Calculated properties

[MS0] trigonal Cs2NaVI6 (space group P-3m1, #164), +3% shear deformation between [1-100] and [0001]: degree of spin polarisation around E_F = 99.97 %, highest spin moment of any atom = 2.016 μB
[DFT-LDA] RbTiBr3 (space group P63/mmc), -2.4% biaxial strain in the (11-20) plane (remark: doubtful): degree of spin polarisation around E_F = 60.69 %